Calculated properties

[optPBE-vdW] NbRh (P21/m), (010) surface, 6.8 Å film: electron work function = 4.73 eV
[HSE06] (110)-oriented TiCu2Al surface (Fm-3m), slab thickness = 8.4 Å: electron work function = 4.62 eV
[HSE12s] (110)-oriented V5Mo4Rh surface (P4/mmm), slab thickness = 8.6 Å: electron work function = 4.66 eV
[HSE06] (110)-oriented TiPtAu surface (I4mm), slab thickness = 9.4 Å: electron work function = 4.79 eV
[LDA] (110)-oriented MoRuAl surface (I4mm), slab thickness = 8.3 Å: electron work function = 4.84 eV
[LDA] (11-20)-oriented ordered AlP0.5As0.5 surface (P-6m2), slab thickness = 5.5 Å (remark: doubtful): electron work function = 5.54 eV
[HSE12] ZrMnP (Pnma), (010) surface, 5.4 Å film (remark: doubtful): electron work function = 3.82 eV
[TASK] (0001)-oriented Ni2Sn3 surface (P6_3/mmc), slab thickness = 12.4 Å: electron work function = 3.78 eV
[PBEsol] (11-20)-oriented HoCd2 surface (P6/mmm), slab thickness = 9.8 Å (remark: doubtful: the run may have ended in a false, metastable or unconverged electronic or spin state): electron work function = 3.87 eV
[WC] (11-20)-oriented Ca4Ag2ZnGa surface (R-3m), slab thickness = 10.3 Å: electron work function = 2.18 eV
[r²SCAN] (100)-oriented Au6AgIn2 surface (P4_2/mnm), slab thickness = 17.8 Å: electron work function = 4.54 eV
[r²SCAN] Zr4FeAg (P4/mcc), (101) surface, 8.4 Å film: electron work function = 3.48 eV
[r²SCAN+SOC] Ag2Cu3Al8 (Cmmm), (110) surface, 20.5 Å film (remark: doubtful): electron work function = 4.45 eV
[PBEsol] Rb2TaF2Br4 (C2/m), (110) surface, 17.8 Å film: electron work function = 3.52 eV
[PBEsol] MnSi2, (001) film, about 15 Å thick: electron work function = 4.60 eV
[r²SCAN+SOC] (0001)-oriented TaRh3 surface (P6_3/mmc), slab thickness = 6.6 Å: electron work function = 5.00 eV
[HSE06] V4Pd5, thin (001)-oriented layer, ~7 Å thick, outermost Pd replaced by Ag: electron work function = 4.18 eV
[LDA] IrSnSe (P21/c), (110) surface, 8.6 Å film: electron work function = 5.28 eV
[HSE06] HfTaSi (P4/nmm), (100) surface, 11.3 Å film: electron work function = 4.27 eV
[HSE06] Mo5Pt4 (I4/mmm), (110) surface, 5.9 Å film: electron work function = 4.39 eV
[r²SCAN] TiRh2, thin (010)-oriented layer, ~8 Å thick, outermost Rh replaced by Co (remark: doubtful): electron work function = 4.21 eV
[HSE06] (001)-oriented ZrCuGe surface (Pnma), slab thickness = 11.0 Å: electron work function = 3.29 eV
[HSE06] CaPt2GaSn (P4/nmm), (100) surface, 8.5 Å film: electron work function = 3.92 eV
[HISS] (100)-oriented YIr2P2 surface (P4/nmm), slab thickness = 4.1 Å: electron work function = 4.37 eV